reaction CH3CH(CH2)NCHCNC(CH2)CH2* + O* → CH3CH(CH)NCHCNC(CH2)CH2* + OH* on the Ni(111) surface
functional: r²SCAN+rVV10//rev-vdW-DF2
remark: the same calculation in rev-vdW-DF2 missed its lab check; its magnetic state may differ from rev-vdW-DF2's
activation barrier from reactants adsorbed at infinite separation: 0.93 eV

the reaction Mo(CH3)F5* + H* → MoF5* + CH4* on Mo(111)
functional: rev-vdW-DF2
remark: this method missed its lab check; a much lower path may exist; further bonds break past the saddle
activation barrier from reactants adsorbed at infinite separation: 1.12 eV

reaction CH3CHC(O)CHCCHCHCH* + O* → CH3CHC(O)CHCCHCHC* + OH* on the Ru(0001) surface
functional: rev-vdW-DF2
remark: this method missed its lab check
activation barrier from reactants adsorbed at infinite separation: 1.45 eV

surface reaction NH3* + Cl* → NH2* + HCl* on the Al-terminated Al3Ti(110) surface
functional: rev-vdW-DF2
remark: this method missed its lab check; a lower minimum lies just before the saddle
activation barrier from reactants adsorbed at infinite separation: 1.38 eV

the reaction Al(CH3)2* + RhCl(CO)2* → Al(CH3)2Cl* + Rh(CO)2* on Rh(211)
functional: optB88-vdW//rev-vdW-DF2
remark: the same calculation in rev-vdW-DF2 missed its lab check; the barrier may be far too high, as the path may not begin at the reactant's lowest pose; only an estimate, as no saddle converged; further bonds break past the saddle
activation barrier from reactants adsorbed at infinite separation: 1.29 eV

surface step H2O* + Cl* ⟶ HCl* + OH* on RuSi(110) with the CsCl structure and mixed Ru/Si termination
functional: rev-vdW-DF2
remark: this method missed its lab check
activation barrier from reactants adsorbed at infinite separation: 0.59 eV

reaction Ir(MeCp)(chd)* + O* → Ir(cyclo[C(CH2)CHCHCHCH])(chd)* + OH* on Ir(111) precovered with 7.4 O per nm², 1.61 nm² cell, chd: 1,3-cyclohexadiene
functional: RPBE//rev-vdW-DF2
remark: an adsorbed state may be short-lived
activation barrier from reactants adsorbed at infinite separation: 0.86 eV

the reaction TiF4* + SiI3* → TiF3* + SiFI3* on Si-terminated C49-TiSi2(021) (axes a < c < b)
functional: rev-vdW-DF2
remark: this method missed its lab check; the surface itself rearranges; an adsorbate has partly split; further bonds break past the saddle
activation barrier from reactants adsorbed at infinite separation: 0.40 eV

MoI2_ads + H_ads → MoI_ads + HI_ads on the Si termination of hexagonal MoSi2(10-11)
functional: rev-vdW-DF2
remark: this method missed its lab check; the saddle is only one stage's, and another may be higher; DFT didn't follow the whole path
activation barrier from reactants adsorbed at infinite separation: 1.53 eV

surface step CuH* + H* → Cu* + H2* on the Cu(111) surface
functional: rev-vdW-DF2
remark: this method missed its lab check
activation barrier from reactants adsorbed at infinite separation: 0.72 eV

Si2H6* + Cl* → SiH3SiH2* + HCl* on Si-terminated tetragonal WSi2(112)
functional: RPBE//rev-vdW-DF2
remark: a lower path, on which other bonds change too, may exist
activation barrier from reactants adsorbed at infinite separation: 1.65 eV